## (11-20)-oriented In2Ti2N surface (space group R-3m, no. 166), film thickness 9.4 Å
hybrid DFT (HSE06) results
computed energy band gap: 0.00 eV

## (100)-oriented GaFe5 surface (space group C2/m, no. 12), film thickness 3.4 Å
DFT (PBEsol) results
computed energy band gap: 0.00 eV

## InAu2Th, (110) film, around 12 angstroms thick, outermost gold swapped out for silver
DFT (PBEsol) results
computed energy band gap: 0.00 eV

## Au3Pt2Ba (space group P6/mmm, no. 191)
LDA (VWN) results
computed energy band gap: 0.00 eV

## VNiGa (space group P63/mmc)
hybrid DFT (HSE06) results
computed energy band gap: 0.00 eV

## Al3ZnTi2 (space group P2/m, no. 10)
DFT (LDA) results
computed energy band gap: 0.00 eV

## (001)-oriented GaTi2 surface (space group Cmcm, no. 63), film thickness 4.5 Å
r2SCAN+SOC results
computed energy band gap: 0.00 eV

## NiAsS (space group Pca21), (010) surface, 5.6 Å film
r2SCAN+rVV10 results
computed energy band gap: 0.00 eV

## YFBr2 (space group Immm, no. 71), sheet, 2 layers thick
HSEsol results
computed energy band gap: 4.89 eV

## SnPb2MgSe4 (space group Cmmm, no. 65)
hybrid DFT (HSE06) results
computed energy band gap: 0.73 eV

## (100)-oriented Ir2LaMg4 surface (space group P4_2/mnm, no. 136), film thickness 8.4 Å
BEEF-vdW results
computed energy band gap: 0.00 eV

## (110)-oriented FeMnTa2 surface (space group Fm-3m, no. 225), film thickness 4.3 Å
LDA (VWN) results
computed energy band gap: 0.00 eV

## yttrium selenide fluoride (YSeF) (space group P6_3/mmc, no. 194), (11-20) face, film thickness 7.9 Å
HISS results
computed energy band gap: 3.50 eV

## NiRu3Mo2 (space group P3m1, no. 156)
HSE12s results
computed energy band gap: 0.00 eV

## Rh3Ga, (111) film, about 13 Å thick, with Al for the outermost Ga
HSE12s results
computed energy band gap: 0.00 eV

## neptunium(III) chloride (NpCl3) (space group P6_3/m, no. 176)
DFT (r2SCAN) results
computed energy band gap: 1.30 eV

## CdTiTeO6 (space group P312)
hybrid DFT (HSE06) results
computed energy band gap: 3.88 eV

## (100)-oriented Al5NP3As surface (space group Imm2, no. 44), film thickness 3.8 Å
DFT (PBEsol) results
computed energy band gap: 1.16 eV

## Hf3Se2 (space group I4/mmm), sheet, 1 layer
optB86b-vdW results
computed energy band gap: 0.00 eV

## (100)-oriented Sn2InPd3 surface (space group Cmcm, no. 63), film thickness 12.2 Å
DFT (PBEsol) results
computed energy band gap: 0.00 eV

## Ta2Ge (space group I4/mcm), (101) surface, 8.0 Å film
DFT (PBEsol) results
computed energy band gap: 0.00 eV
observed: bulk Ta2Ge (phase not stated): band gap = 0 eV (a metal, no gap)

## Y2NO (space group R-3m, no. 166)
r2SCAN+D3(BJ) results
computed energy band gap: 0.00 eV

## (100)-oriented NiIrBaAs2 surface (space group I-4m2, no. 119), film thickness 8.0 Å
hybrid DFT (HSE06) results
computed energy band gap: 0.00 eV

## Sn3Ti2SSe9 (space group Cm, no. 8), sheet, 1L
HSE03 results
computed energy band gap: 0.00 eV

## ScVB4 (space group P6/mmm), (11-20) surface, 6.0 Å film
hybrid DFT (HSE06) results
computed energy band gap: 0.00 eV

## (001)-oriented Cu4Y surface (space group I4/mmm, no. 139), film thickness 6.7 Å
HISS results
computed energy band gap: 0.00 eV

## ordered Mg0.5Zn0.5InSiN3 (space group P1, no. 1)
PBEsol+D3 results
computed energy band gap: 1.81 eV

## Hg2AuAgS2 (space group P-1, no. 2)
HSE03 results
computed energy band gap: 1.43 eV

## Ni6Ge2Si (space group P-62m), (10-10) surface, 16.7 Å film
hybrid DFT (HSE06) results
computed energy band gap: 0.00 eV

## CrW, (001) film, ~13 Å thick ({110} of the parent cubic lattice)
hybrid DFT (HSE06) results
computed energy band gap: 0.00 eV

## barium hexafluoroplumbate(IV) (BaPbF6) (space group R-3, no. 148)
sX-LDA results
computed energy band gap: 5.31 eV

## Cd2HgS3 (space group Cmc21), (010) surface, 7.2 Å film
hybrid DFT (HSE06) results
computed energy band gap: 2.28 eV